Q: What does SevenNet-l3i5+D3(BJ) (machine-learned potential) give for calcium lanthanum niobium oxide (Ca2LaNbO6) [C2/m]?
A: The Debye temperature Θ_D from the average sound velocity is 442.4 K.

Q: What does r²SCAN give for ordered Mg0.4Cd0.4Hg0.2Te [R3m]?
A: The directionally averaged hole effective mass (harmonic mean) is 0.233 m₀.

Task: estimate the PET-OMat-S (machine-learned potential) result for intermetallic Ca2Mg3Pd2 [C2/m] ((001)-plane biaxial strain: -1%).
Answer: volume per atom 23.0 Å3/atom

Task: estimate the r2SCAN+rVV10 result for ordered Ba2Si0.5Ge0.5O2Se2 [Pm].
Answer: conduction-band effective mass 0.46 m₀